crystal	space group	method	magnetic moment per atom [μB/atom]
Tl2InTaS4	I-42m	r2SCAN+rVV10	0.00
Cs2V4O11	Pmm2	r²SCAN	0.00
Cs2NbOCl5	I4mm	r2SCAN+rVV10	0.00
PdHgCd2	Fm-3m	r²SCAN	0.00
cesium auride oxide	Pm-3m	r2SCAN+rVV10	0.00
ordered Ba0.5Sr0.5BeSi	P-3m1	r²SCAN	0.00
LaRh2Sn2	P4/nmm	GGA-PBEsol	0.00
Zr2P3S	P4mm	GGA-PBEsol	0.00
BaIr2P2	I4/mmm	r2SCAN+rVV10	0.00
AcRh3Ga2	P6/mmm	r2SCAN+rVV10	0.00
BSeBr	Pnma	r2SCAN+D4	0.00
Mg2Pt	P4/mmm	r²SCAN	0.00
LiInTeCl2	Pmn21	r²SCAN	0.00
MnBe3	P4/mmm	r²SCAN	0.00
BeSb2	C222_1	r²SCAN	0.00
magnesium dimolybdate	P2_1/c	r²SCAN	0.00